CdHg2Te3 (010) surface [Imm2], d_slab = 20.7 Å by HSE06+D3(BJ) -> calculated direct band gap 0.986 eV
beta-Ga2O3 (100) surface [C2/m], d_slab = 6.0 Å by GGA-PBEsol -> calculated direct band gap 2.298 eV; vs observed: bulk Ga2O3 (β, C2/m): smallest direct gap = 4.9 eV (ARPES)
ordered KCl0.6Br0.4 [C2/m] by HSE06@PBE -> calculated direct band gap 5.777 eV
Zr2Se3S [Cm] by PBE0@PBE -> calculated direct band gap 1.555 eV